DFT results

AlZn2Ca5 (Fmmm, No. 69), neutral aluminum-on-zinc antisite, 32-atom cell, from the pure elements by optB88-vdW (remark: doubtful: it includes the strain energy of another functional's geometry) -> defect formation energy -0.09 eV
greenockite (CdS), tungsten substitutional on cadmium, 1 in 18 by DFT (r2SCAN) (remark: doubtful) -> total magnetization of the cell 0.250 μB, maximum local spin moment 0.163 μB
Ir2CoAl (P3m1) by MACE-MPA-0 (machine-learned potential) -> softest optical mode frequency at q = 0 (negative if unstable) 67.86 cm⁻¹
TaIrCo4 (F-43m), neutral Ir vacancy, 24-atom cell, from the pure elements by PET-OMat-S (machine-learned potential) -> defect formation energy 2.88 eV